Calculated properties

Crystal	Space group	Theory	Result
monoclinic CoAs2	P2_1/c	r2SCAN	lattice contribution to the thermal conductivity at 300 K, maximized over direction (Boltzmann equation, r2SCAN functional) 31.00 W/m·K; lattice thermal conductivity enhancement on isotopic purification at 300 K (r2SCAN) 0 %
tetragonal Cu4ZrTe4	I-42m	r2SCAN	lattice contribution to the thermal conductivity at 300 K, maximized over direction (Boltzmann equation, r2SCAN functional) 3.16 W/m·K
tetragonal ZrOS	P4/nmm	r2SCAN+rVV10	lattice contribution to the thermal conductivity at 300 K, maximized over direction (Boltzmann equation, r2SCAN functional) 20.90 W/m·K
rhombohedral CaIn10O16	R3m	r2SCAN	lattice contribution to the thermal conductivity at 300 K, maximized over direction (Boltzmann equation, r2SCAN functional) 5.86 W/m·K
CaGeO3 perovskite	Pnma	r2SCAN	lattice contribution to the thermal conductivity at 300 K, maximized over direction (Boltzmann equation, r2SCAN functional) 9.24 W/m·K
cubic ordered Cd0.75Zn0.25Se	P-43m	r2SCAN	lattice contribution to the thermal conductivity at 300 K, maximized over direction (Boltzmann equation, r2SCAN functional) 5.73 W/m·K
rock salt MgO	-	r2SCAN	lattice contribution to the thermal conductivity at 300 K, maximized over direction (Boltzmann equation, r2SCAN functional) 58.16 W/m·K; lattice thermal conductivity enhancement on isotopic purification at 300 K (r2SCAN) 14.12 %
hexagonal CsErO2	P6_3/mmc	r2SCAN	lattice contribution to the thermal conductivity at 300 K, maximized over direction (Boltzmann equation, r2SCAN functional) 9.20 W/m·K